Simulation summary

| crystal | case | theory | partial charge of the reacting Mo atom at the transition state from Bader analysis [e] | partial charge of the reacting C atom at the transition state from Bader analysis [e] | partial charge of the reacting H atom at the transition state from Bader analysis [e] |
|---|---|---|---|---|---|
| pristine Mo(110) | reaction Ru(acac)2(CO)2 → C12H13O6Ru* + H* (by C-H scission; Ru(acac)2(CO)2 = bis(acetylacetonato)dicarbonylruthenium), 1.54 nm² cell | r²SCAN+rVV10 | 0.22 | -0.20 | -0.18 |